Calculated properties

When monoclinic Zn3SnPb2As3Sb3 (space group Cm) is calculated with GGA-PBEsol, the V/N is 28.4 A^3/atom.

When Pt5Au (space group P4/mmm) is calculated with MS0, the formation energy per atom is 0.03 eV per atom.